Computed values

Within WC, CdSn2Te3 (cadmium tin telluride) [I4/mmm, no. 139] is found to have a mean density of states in a window of roughly ±0.2 eV centred on EF of 0.187 states/eV per atom.
A 2D slab of VSnS4 (vanadium tin sulfide) [Pmn21, no. 31] (1 monolayer) was studied in r2SCAN+D3(BJ) (remark: doubtful), where its electron affinity equals 6.16 eV.
Within HSE06, ordered Hf0.25Zr0.5Ti0.25N (11-20) [P3m1, no. 156] (film thickness 6.2 Å) (remark: doubtful: it includes the strain energy of another functional's geometry) is found to have an E_surf of 2.44 J/m².
Within rev-vdW-DF2, a sulfur-on-oxygen substitution (S_O) (site 4 of 4) in Dion–Jacobson layered perovskite CsBiNb2O7 (3.57% S doping) is found to have a calculated widest gap in the density of states around EF of 2.008 eV and a calculated E_gap (HOMO-LUMO) of 2.008 eV.
The (010) face of SrTaF7 (strontium tantalum fluoride) [P21/m, no. 11] (film thickness 14.4 Å) was studied in r²SCAN, where its E_surf equals 0.31 J/m².
Within LDA, an oxygen-on-fluorine substitution (O_F) in NaRhF6 (sodium rhodium fluoride) [Fm-3m, no. 225] (4.17% O doping) (remark: doubtful: the average over energy may be far from the value at the Fermi level itself, and can even change the other way) is found to have a mean density of states in a window of roughly ±0.4 eV centred on EF of 0.551 states/eV per atom.
Neutral phosphorus on the gallium site (P_Ga) (site 3 of 8) in ordered GaP0.625As0.375 [P3m1, no. 156] (48-atom supercell) was studied in LDA, where its calculated E_gap (HOMO-LUMO) equals 0.021 eV.
ReGaSi (rhenium gallium silicide) [P4/nmm, no. 129] was studied in HSE06, where its calculated Eg^dir equals 1.305 eV.
Au4Ag2Cd3 [C2/m] was studied in r²SCAN, where its formation enthalpy equals -0.13 eV per atom.
An arsenic-on-copper substitution (As_Cu) in L12 PdCu3 [Pm-3m, no. 221] (1/24 substitution) was studied in r²SCAN, where its mean density of states in a window of roughly ±0.4 eV centred on EF equals 0.293 states/eV per atom.
Be6CdHgS8 [F-43m] was studied in HSE06, where its V/N equals 16.9 Å³/atom.
A phosphorus-on-oxygen substitution (P_O) (2-fold site) in MgVO3 (magnesium vanadium oxide) [Cmcm, no. 63] (1/18 substitution) was studied in GGA-PBEsol, where its calculated E_gap (HOMO-LUMO) equals 0.368 eV.
Neutral tellurium on the lead site (Te_Pb) (site 2 of 3) in Pb3CdSn3Te7 (lead cadmium tin telluride) [P1, no. 1] (pure-element reservoirs, 28-atom supercell) was studied in r2SCAN+rVV10+SOC (remark: doubtful: it includes the strain energy of another functional's geometry), where its energy of formation equals 1.29 eV.
Na2TeI6 [R-3, no. 148] was studied in HSE06+D3, where its G_Hill equals 4.51 GPa, its VRH Young's modulus equals 11.29 GPa, its second-order elastic constant C11 equals 21.15 GPa, its second-order elastic constant C12 equals 6.69 GPa, its second-order elastic constant C13 equals 3.33 GPa and its second-order elastic constant C33 equals 7.98 GPa.
Within HISS+SOC, the (010) surface of MgCd2Zn2S5 [Cm] (3.9 Å film) is found to have an electron affinity of 3.10 eV.
barium stannate (11-20) [R-3, no. 148] (film thickness 11.4 Å) was studied in HSE12 (remark: doubtful: it includes the strain energy of another functional's geometry), where its E_surf equals 0.66 J/m².
intermetallic Co2PtNi3 [Amm2, no. 38] was studied in HSE06, where its calculated bandgap equals 0.00 eV.
Within r²SCAN, a zirconium-on-uranium substitution (Zr_U) in uranium trisilicide [Pm-3m, no. 221] (1/8 substitution) is found to have a unit-cell parameter a of 4.001 angstrom, an avg. dopant–NN distance (12 neighbors) of 2.813 angstrom and an atomic volume change ΔΩ/Ω0 of -0.529 %.
A gallium-on-indium substitution (Ga_In) in intermetallic CaLaZnIn [F-43m, no. 216] (1/8 substitution) was studied in GGA-PBEsol, where its mean density of states in a window of roughly ±0.4 eV centred on EF equals 0.620 states/eV per atom.
Within PET-MAD-S 1.6 (machine-learned potential), CsK2CdF5 [Immm] is found to have a formation enthalpy of -2.83 eV per atom.
Within HSE06, InAl3N3P [P3m1, no. 156] is found to have a mean density of states in a window of roughly ±0.4 eV centred on EF of 0.044 states/eV per atom.
Within GGA-PBEsol, intermetallic FeCo3 [R-3m, no. 166] (remark: doubtful) is found to have a spin polarisation near the Fermi level of -48.63 %.
Within r²SCAN, the (11-20) face of La2CoCuO6 (lanthanum cobalt copper oxide) [R-3, no. 148] (film thickness 8.2 Å) (remark: doubtful) is found to have an E_vac − E_VBM of 5.56 eV.
intermetallic Hf2FeIn (110) [P4/mmm, no. 123] (film thickness 4.3 Å) was studied in WC (remark: doubtful: it includes the strain energy of another functional's geometry), where its E_surf equals 1.64 J/m².